{"compound": "rhombohedral FeF3", "space_group": "R-3c", "system": "(01-12) surface, ending in half a plane of F over F and Fe, from the bulk band edges", "method": "HSE06", "ionization potential [eV]": 11.78}
{"compound": "cubic NaBa₂OsO₆", "space_group": "Fm3̄m", "method": "r²SCAN", "net magnetic moment μ [μB/atom]": 0.10, "lab value": "saturation moment per atom = 0.02 μB (double perovskite)"}
{"compound": "beta-Si₃N₄", "system": "C replacing Si neighboring an O interstitial defect", "method": "HSE06", "remark": "C_Si–O_i(0) can rearrange into a lower defect; C_Si–O_i can rearrange into a lower defect", "binding energy Eb for neutral pair from neutral constituents (energy cost of separating the pair) [eV]": 1.55}
{"compound": "monoclinic ZrO₂", "system": "La replacing Zr neighboring Sr replacing Zr", "method": "r²SCAN", "metastable transition level ε(3-/2-) measured from the VBM [eV]": 0.64}
{"compound": "rhombohedral Sr₃CoIrO₆(101̄1)", "space_group": "R3̄c", "system": "terminated by O over SrCo, from the bulk band edges", "method": "r²SCAN", "ionization potential [eV]": 3.20}
{"compound": "kyanite-type Al2GeO5", "space_group": "P-1", "system": "interstitial Ge", "method": "HSE06", "remark": "further charges may be stable", "transition level ε(2+/4+) measured from the VBM [eV]": 3.25, "transition level ε(2+/4+) measured down from the CBM [eV]": 2.79, "transition level ε(0/2+) measured from the VBM [eV]": 4.56, "transition level ε(0/2+) measured down from the CBM [eV]": 1.48}
{"compound": "orthorhombic SrHfO₃", "space_group": "Pnma", "system": "N replacing O, 8d: 0.22, 0.54, 0.72", "method": "HSE06", "remark": "further charges may be stable", "transition level ε(2+/3+) measured from the VBM [eV]": 1.28, "transition level ε(2+/3+) measured down from the CBM [eV]": 4.58, "transition level ε(0/2+) measured from the VBM [eV]": 1.87, "transition level ε(0/2+) measured down from the CBM [eV]": 3.99, "transition level ε(1-/0) measured from the VBM [eV]": 2.20, "transition level ε(1-/0) measured down from the CBM [eV]": 3.66}
{"compound": "NbRh2", "space_group": "Cmmm", "system": "(131) surface, ending in Nb over 4 Rh", "method": "r²SCAN", "vertical relaxation of surface niobium (negative towards the centre of the slab) [Å]": -0.11}
{"compound": "pyrochlore Ho₂Sn₂O₇(1 1 0)", "system": "terminated by a half layer of O over a half layer of HoSn, a half layer of O and HoSnO₃", "method": "r²SCAN", "vertical relaxation of surface oxygen (negative towards the centre of the slab) [Å]": -0.13}
{"compound": "cubic La₄As₃(1 0 0)", "space_group": "I4̄3d", "system": "terminated by As over 2 La", "method": "r2SCAN+rVV10", "work function [eV]": 2.94}
{"compound": "monoclinic AuIn₂(1 0 0)", "space_group": "P2₁/m", "system": "terminated by In over In, Au, Au, In, In, In, In and Au", "method": "r²SCAN", "surface energy per unit area [J/m²]": 0.44}
{"compound": "triclinic Ba₃Si₂B₆O₁₆", "space_group": "P1̄", "system": "neutral O vacancy defect, 2i, frac. coords. 0.28 0.18 0.37, μ_O at the O-rich limit", "method": "r²SCAN", "defect formation energy without geometry optimisation [eV]": 6.76, "change in total magnetic moment [μ_B]": 0.0}
{"compound": "AgZnInSe3", "space_group": "Cm", "system": "Al on Zn's site, in the growth that favours it most", "method": "r2SCAN+rVV10 with HSE06 band edges", "defect formation energy at mid-gap [eV]": 0.21}
{"compound": "tetragonal CuMg₂AlSe₄(0 0 1)", "space_group": "I4̄2m", "system": "terminated by a half layer of Mg over 2 Se", "method": "r²SCAN", "E − E_VBM of occupied surface states [eV]": 0.44, "direction-averaged surface stress (tensile positive) [N/m]": -0.8}
{"compound": "orthorhombic Ca₄Ni₄Ge₃(0 1 0)", "space_group": "Cmcm", "system": "terminated by 2 Ca over a half layer of Ca, Ge and 2 Ni", "method": "r²SCAN", "direction-averaged surface stress (tensile positive) [N/m]": 1.2}
{"compound": "orthorhombic Cu₃SbS₄", "space_group": "Pmn2₁", "method": "r²SCAN", "Fermi-level DOS including spin-orbit effects [per eV per atom]": 0.03}
{"compound": "ZnSe", "system": "Alᵢ diffusion, zinc-blende, 1+ charge state", "method": "HSE06", "remark": "this method missed its lab check", "migration energy Em for 3D transport [eV]": 0.85}
{"compound": "hexagonal BaPtO₃(112̄0)", "space_group": "P6₃mc", "system": "terminated by O over BaPtO, from the bulk band edges", "method": "HSE06", "ionization potential [eV]": 6.19}
{"compound": "tetragonal rutile SnO₂", "system": "Ga replacing Sn neighboring N replacing O", "method": "HSE06", "remark": "Ga_Sn–N_O(+3) has rearranged away from the named sites", "transition level ε(1-/3+) measured from the VBM [eV]": 1.72, "transition level ε(1-/3+) measured down from the CBM [eV]": 1.12}
{"compound": "tetragonal Ag₂InGaSe₄", "space_group": "I4̄", "system": "Si replacing Ga", "method": "r2SCAN+rVV10 with HSE06 band edges", "transition level ε(0/1+) measured from the VBM [eV]": 1.17, "transition level ε(0/1+) measured down from the CBM [eV]": 0.01}
{"compound": "(BiₓLa₁₋ₓ)₂S₃ (x = 0.9375)", "space_group": "Pnma", "system": "statistically disordered mixed crystal", "method": "HSE06", "energy gap Eg from the VBM to the CB valley at k ≈ (0, 0.26, 0) [eV]": 2.21}
{"compound": "orthorhombic Sc₃IrC₄", "space_group": "Immm", "system": "neutral Sc vacancy defect, 2a position, fractional coordinates 0, 0, 0, scandium-rich environment", "method": "r²SCAN", "formation enthalpy [eV]": 3.95}
{"compound": "hexagonal AlN", "space_group": "P6₃mc", "system": "Sᵢ diffusion, wurtzite, neutral charge state", "method": "HSE06", "migration barrier for 3D percolation [eV]": 1.36}
{"compound": "monoclinic Cu₂HgGeTe₂Se₂", "space_group": "C2", "system": "Sb replacing Ge", "method": "r2SCAN+rVV10 with HSE06 band edges", "transition level ε(0/1+) measured from the VBM [eV]": 0.42, "transition level ε(0/1+) measured down from the CBM [eV]": 0.00}